MnWI5 (C2221, #20) by r2SCAN+U+rVV10 => maximum local moment m_max 4.55 μ_B, μ_0M 0.00 T, FM stabilisation energy against the most favourable competing order -205.4 meV per magnetic atom